First-principles data

[rev-vdW-DF2//r2SCAN+rVV10] NH2 adsorbed on Si0.5Ge0.5(100) with OH on the Si and H on the Ge of each dimer, on alternate sides of the row, 0.82 intact molecules per nm² (remark: not checked against measurements; one random arrangement of the alloy; at best metastable, as a reacted form is lower in r2SCAN+rVV10; a bond of the surface opens): adsorption energy E_ads (negative = exothermic) = -2.20 eV
[r2SCAN-D4//PBE0-D3(BJ)] gas-phase reaction Sr(dmp)2 → Sr(dmp) + dmp, dmp: 3-dimethylaminopropyl (remark: not checked against measurements): DH_298 (bond dissociation enthalpy) = 220.9 kJ/mol
[PBEsol on r2SCAN geometries] Ru (space group P63/mmc, No. 194), substitutional Be solute on the Ru site at the (0001) deformation fault (I2) (remark: not checked against measurements): segregation energy at the site closest to the fault plane (negative = bound) = -0.216 eV
[r2SCAN+rVV10] an S vacancy near the interface of amorphous Al2O3 on monolayer MoS2, 1.5 Å into the monolayer MoS2 from interface 1, total charge 0, reaction: the S vacancy + H2 → 2 H on its cations (remark: one path at one site in one model; a lower spin state wasn't relaxed; not checked against measurements): TS energy referenced to the separated reactants, neutral site and gas-phase H2 = 0.68 eV
[DFT-LDA] WSe2 bilayer in the fully eclipsed AA configuration (AbA AbA), under a normal load of 4 GPa, stacking sequence read from the bottom, uppercase = anion (remark: not checked against measurements): generalised stacking-fault enthalpy measured from the AbA BcB registry = 218.64 meV per unit cell, d_int (distance between the layers' facing atomic planes) = 3.390 Å
[HSE06-D3(BJ)//r2SCAN+rVV10 with a ωB97M-V cluster correction] otherwise H-covered Si(001)-2×1, reaction CH3* + H* → CH4(g) (recombinative desorption) at the two atoms of one dimer (Si-CH3 and Si-H), 2.36 nm² cell (remark: not checked against measurements): E_rxn to fully separated products = 2.08 eV, reaction energy to the adsorbed products, before desorption = 1.88 eV, energy cost of desorbing the gaseous product from the surface = 0.20 eV
[ωB97M(2)//ωB97M-V] gas-phase reaction Zr(NHMe)4 → ZrH(NHMe)3 + HN=CH2 (remark: not checked against measurements; the saddle lies below the separated products): single-step enthalpy barrier at 298 K = 167.3 kJ/mol
[r2SCAN meta-GGA] amorphous InGaZnO4 cooled from the melt at 3 K/ps, O atom (bonded to 2 In, 1 Ga and 1 Zn; 3.65 Å from the defect) at interstitial H (charge +1; as a hydroxyl; nearest metals Zn at 2.5 Å, In at 2.6 Å, Ga at 2.9 Å, Zn at 2.9 Å and Zn at 3.1 Å) (remark: such values missed their lab check; a learned potential made the glass; includes a lasting rearrangement of the glass): oxygen-17 quadrupolar coupling C_Q = -2.73 MHz, asymmetry parameter of the nuclear quadrupole interaction = 0.41
[rev-vdW-DF2] the reaction Al(C2H5)2F* → Al(C2H5)2* + F* on Al-terminated RuAl(100) (remark: this method puts whole depositions too far uphill): ΔE_r (each adsorbed species calculated separately) = 0.79 eV
[scalar-relativistic Hartree-Fock] an isolated pair of neutral O and Re atoms, lowest electronic state found, relative to the separate atoms (remark: not checked against measurements; lacks spin-orbit coupling, which matters here): potential energy of interaction with the atoms 0.8 Å apart = 149.2 eV, potential energy of interaction with the atoms 0.9 Å apart = 84.84 eV, potential energy of interaction with the atoms 1 Å apart = 48.61 eV, potential energy of interaction with the atoms 1.1 Å apart = 27.10 eV, potential energy of interaction with the atoms 1.2 Å apart = 14.33 eV, potential energy of interaction with the atoms 1.3 Å apart = 6.914 eV
[HSE06 hybrid DFT] wz-GaN:Mg,Sn with 8.33% Mg and 8.33% Sn as percentages of all cation sites, fully relaxed, single Ga40Mg4Sn4N48 SQS (remark: not checked against measurements): a = 3.225 Å, c-axis lattice constant = 5.223 Å
[r2SCAN+rVV10] GaN (wurtzite, compensated vacancies, cation sites 4.17% vacant, N sites 4.17% vacant), stress-free conditions, Ga46N46 computational cell, concerted polarization reversal of the whole cell via the layered hexagonal geometry: volume per cation site at the transition state = 22.24 Å3, axial ratio c/a at the transition state = 1.417, calculated energy band gap (at the transition state) = 0.76 eV
[PBEsol + Boltzmann transport with a constant mean free path] Li2Tl (space group Cmcm, No. 63), relaxed using the r2SCAN functional, a the shortest axis and b the longest (remark: the same calculation in r2SCAN missed its lab check): ordinary R_H (B ∥ a, B → 0, 295 K) = 2.59 ×10⁻¹⁰ m³/C, ordinary low-field Hall coefficient R_H for B ∥ b at 295 K (negative for electrons) = 1.82 ×10⁻¹⁰ m³/C, initial slope dρ_H/dB of the ordinary Hall resistivity at 295 K for B ∥ c (negative if electron-like) = 0.943 ×10⁻¹⁰ m³/C, direction-averaged ordinary low-field Hall coefficient R_H at 295 K (negative for electrons) = 1.78 ×10⁻¹⁰ m³/C
[DD-PBE0] absorbed moisture (a single H2O, molecular or as two -OH groups) in amorphous indium-gallium-zinc oxide with a metal atom ratio of 4:1:1, Fermi level at the conduction band minimum, against water vapour (remark: a learned potential made the glass; not checked against measurements, and a related check on crystals missed; without dispersion): standard deviation over sites beside voids of the formation energy (charge 0, as two hydroxyls) = 0.44 eV, standard deviation over sites beside voids of the formation energy (charge 0, as a whole molecule) = 0.28 eV
[RPBE] 3-atom Rh cluster on θ-TaN(0001) with a full layer of NH in the sites of the next N, best structure from the search, no reaction with the substrate (remark: the same calculation in r2SCAN+rVV10 missed its lab check; rests on an intact structure that is metastable against reacting with the surface; an idealized termination): E_b/n relative to isolated adatoms (positive = attractive) = 1.20 eV, single-atom removal energy, referenced to an isolated adatom on the surface = 2.13 eV, E_f/atom, referenced to the bulk metal = 2.86 eV, mean adsorption energy per atom relative to free atoms (positive = exothermic) = 2.12 eV
[transition-state theory on RPBE//r2SCAN+rVV10] clean bixbyite In2O3(111), ligand transfer O* + BF3 → O-BF2* + F*, which hands F to a top In atom (originally bonded to 5 O), 1.78 nm² slab cell (remark: not checked against measurements; the ligand ends on another atom): base-10 logarithm of the forward rate constant in s⁻¹ at 150 °C, with the adsorbed state as the initial state = 10.9, base-10 logarithm of the forward rate constant in s⁻¹ at 250 °C, with the adsorbed state as the initial state = 11.5, base-10 logarithm of the forward rate constant in s⁻¹ at 350 °C, with the adsorbed state as the initial state = 11.8
[LAK on r2SCAN geometries] a-InGaZnO (In:Ga:Zn = 5:1:6), O atom (bonded to 1 In and 3 Zn; 3.04 Å from the defect) at an O vacancy holding one H (charge +1; as H on metal; the missing O was bonded to 1 In, 1 Ga and 2 Zn; nearest metals Ga at 1.8 Å, Zn at 2.0 Å, In at 2.1 Å, Zn at 2.7 Å and Zn at 3.0 Å) (remark: such values missed their lab check; a learned potential made the glass): oxygen-17 quadrupolar coupling C_Q = 1.41 MHz
[optB88-vdW//rev-vdW-DF2] reaction cyclo[CCCHCHCH]* → CCHCHCHC* on Si-terminated C49-TiSi2(021) (axes a < c < b) (remark: not checked against measurements): ΔE_r (each adsorbed species calculated separately) = 0.31 eV
[r2SCAN meta-GGA] amorphous In-Ga-Zn oxide (In:Ga:Zn = 2:1:1), In atom (bonded to 6 O; 3.92 Å from the defect) at an O vacancy (charge 0; the missing O was bonded to 2 In, 1 Ga and 1 Zn; nearest metals Zn at 1.4 Å, In at 2.3 Å, In at 2.4 Å, Ga at 2.4 Å and Zn at 3.5 Å) (remark: such values missed their lab check, which had only other elements; a learned potential made the glass; it may ionize in a larger cell): ¹¹⁵In quadrupolar coupling constant C_Q = 345 MHz, asymmetry parameter of the nuclear quadrupole interaction = 0.85
[RPBE-D3//r2SCAN+rVV10] acetic acid adsorbed on amorphous SiO2 with 2.1 OSiMe3 and 2.1 OH per nm², coverage 0.69 per nm², reacted: C3H7O2 (with CH3 from the surface, on Si) (remark: not checked against measurements; one small patch, and a learned potential made the glass; the surface is metastable, as it has a lower form; other products may be lower): ΔE_ads, reactive, from the gas phase (exothermic < 0) = -0.87 eV
[r2SCAN-D4//ωB97X-D3(BJ)] CHF2CH2CF2⁻ + F dissociation channel of electron attachment to an isolated CF3CH2CHF2 molecule, parent molecule: 1,1,1,3,3-pentafluoropropane (remark: not checked against measurements): thermochemical threshold at 0 K = 4.22 eV
[LAK on r2SCAN geometries] C2/m β-Ga2O3 with 8.33% Ti-for-Ga substitution (3.2×10²¹ dopants per cm³), uncharged dopants in a regular array, each next to 6 oxygen atoms, r2SCAN lattice as before doping, SOC ignored (remark: not checked against measurements): mean energy of the second-lowest majority-spin Ti d level in the conduction band (above the valence band edge) = 4.85 eV, bottom of the second-lowest majority-spin Ti d level in the conduction band (above the valence band edge) = 4.57 eV, top of the second-lowest majority-spin Ti d level in the conduction band (above the valence band edge) = 5.16 eV, filling of the second-lowest majority-spin Ti d level in the conduction band = 0.0 %, share on Ti of the second-lowest majority-spin Ti d level in the conduction band = 83 %
[HSE06+rVV10 on r2SCAN+rVV10 geometries] single Mo atom on freestanding pristine monolayer 1H-MoS2 (remark: not checked against measurements; the saddle is unconfirmed; a trap on the path costs more to leave; assumes that the spin changes freely): barrier to cross the sheet from its landing position = 1.69 eV
[r2SCAN+rVV10] SiH4 on clean Mo(110), 0.89 intact molecules per nm² (remark: partly dissociated, with a bond stretched by over 18%; at best metastable, as a reacted form is lower in r2SCAN+rVV10): total Bader charge summed over the adsorbate atoms, net of nuclear charge = -0.73 e, adsorbate-induced work-function shift, Δφ = -0.13 eV